Calculated properties

Within HSE06, the orthorhombic Ti3SnO8 (010) surface (Immm, #71) (outermost layer 2 O, subsurface Ti3SnO4, from the bulk band edges) is found to have an IP of 8.59 eV.
Within r2SCAN+rVV10 with HSE06 band edges, Cr on Mg's site in Mg4Se3S (Pmn21) (site 2a at 0 0.15 0) is found to have a number of singly occupied orbitals in the +2 charge state of 2, a number of singly occupied orbitals in the +1 charge state of 3, a number of singly occupied orbitals in the 0 charge state of 4 and a number of singly occupied orbitals in the -1 charge state of 5.